DFT results

| Compound | System | Functional | Remark | Relative energy of the transition state (zero: separated neutral site and H₂O gas molecule) [eV] |
|---|---|---|---|---|
| a regular Al-O bond near the interface of amorphous Al2O3 on amorphous InGaZn4O7 | 2.9 Å into the amorphous Al2O3 from interface 1, total charge 0, reaction: Al-O + H2O → Al-OH + H-O | HISS | one path at one site in one model; the bonds that change differ from those named; more than one step, with one saddle converged; not checked against measurements | 1.62 |
| a regular Zn-O bond near the interface of amorphous Al2O3 on amorphous InGa3Zn2O8 | 0.5 Å into the amorphous InGa3Zn2O8 from interface 2, total charge 0, reaction: among the atoms of Zn-O + H2O, a step that breaks O-Al, Al-O and O-H and forms In-O, O-Al and O-H | DFT-r2SCAN | one path at one site in one model; a more direct path may be much lower; not checked against measurements | 0.56 |